DFT results

With r2SCAN+rVV10, we obtain for a chlorine interstitial defect (Cl_{i}) in 3R-MoS2 [R3m] a net atomic charge of Cl from Bader analysis, defect charge state +1 of -0.20 e and a net atomic charge of Cl from Bader analysis, defect charge state -1 of -0.42 e.

With r2SCAN, we obtain for Cl in place of C in a stack of (001) monoclinic HfO2 between (001) Ti3AlC electrodes (located in the electrode at a distance of 0.8 Å from interface #1, CN = 6 (Ti), areal concentration 7.5×10¹³ cm⁻²) (remark: one site in one model; the defect moves or rebonds away from this site; unstable Bader basins) a Bader charge of the Cl atom of -1.20 e.